At the HSE06 + spin-orbit coupling level, holes in Ca₂BiO₂(AsO₄) (space group Cmc2₁, orthorhombic) (remark: The holes are so heavy that they may hop rather than move in bands, which the calculation assumes) shows a largest ratio of power factor to scattering time at 300 K of 7.6 ×10¹⁰ W/(m K² s), a largest ratio of power factor to scattering time at 600 K of 11 ×10¹⁰ W/(m K² s) and a largest ratio of power factor to scattering time at 900 K of 11 ×10¹⁰ W/(m K² s).

According to r2SCAN+U, Sr₃Fe₂O₄Cl₂ (space group I4/mmm, tetragonal) has a mean Sr on-site force constant of 102 N/m, a mean Fe on-site force constant of 185 N/m, a mean O on-site force constant of 136 N/m and a mean Cl on-site force constant of 52 N/m.